PBE0@PBE run on MgGeO2 (space group Pnma) finished: theoretical min. direct gap = 2.590 eV
r2SCAN meta-GGA run on Ag2InGaTe4 (space group I-4) finished: Debye temperature from elastic constants = 174.7 K
r2SCAN meta-GGA run on calcia (space group I4/mmm), V(O)^{0} center, +3% biaxial (001) strain, 32-atom supercell, O-rich conditions finished: defect formation enthalpy ΔHf = 7.04 eV
DFT-LDA run on Tl3Al3P3SbAs2 (space group P31m), neutral As vacancy, 36-atom cell (remark: doubtful) finished: total spin magnetic moment of the cell = 0.248 μB, max. atomic spin moment ms = 0.009 μB
DFT (PBE) run on Ag3CuI4 (space group P-43m) finished: ΔHf = -0.33 eV/atom
DFT-LDA run on Fe2P2S3Se3 (space group Cm), two-dimensional crystal, 1 ML finished: theoretical bandgap = 0.00 eV
DFT (PBEsol) run on MoNb (space group Cmmm) finished: length of lattice vector a = 3.194 Å, cell length b = 4.542 Å, c lattice constant = 4.485 Å, crystal density = 9.642 g/cc, mean distance to the closest neighbouring atom = 2.753 Å, smallest interatomic separation = 2.753 Å
vdW-DF-cx run on Al2TeSe (space group R3m), two-dimensional crystal, 3-layer finished: theoretical bandgap = 1.19 eV